DFT results

[rev-vdW-DF2] Al(C2H5)3 at Al-terminated TiAl(110) (γ phase) precovered by 8.8 Cl per nm², 1.37 nm² cell (remark: the surface itself rearranges; the layer rearranges into a lower form than its reference; an adsorbed state may be short-lived; the search may have missed a lower arrangement of the layer; may include a further rebuilding of the surface; the layer is metastable): longest intra-adsorbate Al-C bond length = 2.00 Å, intramolecular C–C bond length of the adsorbed species = 1.54 Å